H-terminated Ge(100)-(2×1) (one H per dimer atom), Cl atom (in Cl2MoO2; bonded to Mo; one of 2 alike) of reacted MoO2Cl2 (inserted into a surface Ge-Ge bond), 0.78 nm⁻² coverage
functional: r²SCAN ΔSCF on r²SCAN+rVV10 geometries
remark: its lab check passed, but had no case like this; other products may be lower; less sure, as electrons probably drifted into a level that the hole pulls down
E_B(Cl 2p3/2) (adsorbate-free surface E_vac = 0, calibrated to one experimental line): 202.83 eV